[r²SCAN molecular dynamics] InGaZnO4, PKA on the O sublattice, layered, Ga/Zn-ordered structure, axes b < a < c, bonded to 3 In and 1 Zn, 182-atom cell at 0 K, kicked about 3° off [001], 60° from pointing at a bonded neighbour, on a line that passes 1.7 Å from the Zn atom 4.1 Å ahead, one trajectory after a recoil of 14.3 eV (remark: may be off, as a trajectory didn't conserve energy well): distance of the struck atom from its site (at 314.17 fs) = 3.34 Å, distance of the struck atom from its site (at 467.92 fs) = 3.68 Å